r2SCAN+D3(BJ) run on Sb2Se2Te (R3m), -3% uniaxial strain along [0001] finished: energy relative to the unstrained cell = 2.743 meV/atom, uniaxial stress, positive in tension = -1.043 GPa
EAM (force field) run on PtNiCuAl3 (P3m1), +1.2% uniaxial strain along [1-100] finished: energy relative to the unstrained cell = -6.289 meV/atom, uniaxial stress, positive in tension = -8.778 GPa